Calculated properties

HSE06 run on monoclinic ZrO2, substitutional Se impurity at the O site (Se_{O}), charge -1, spin 1/2, on the O site with 3 Zr at a mean 2.09 Å, about C1 symmetry, nucleus: Zr with 7 O at 2.04 to 2.34 Å and 1 Se at 3.42 Å, 4.03 Å from the atom with the most spin (remark: hardly checked against measurements for such a metal; much of the isotropic part may be the PAW potential's error; the isotropic part is numerically unsure by about 3 MHz; the orbital term is left out, and may be large; the isotropic part lacks core polarization) finished: A(⁹¹Zr) principal value (smallest in magnitude) = 1.74 MHz, ⁹¹Zr principal hyperfine coupling constant of intermediate magnitude = 2.98 MHz, ⁹¹Zr principal hyperfine coupling constant of largest magnitude = 4.92 MHz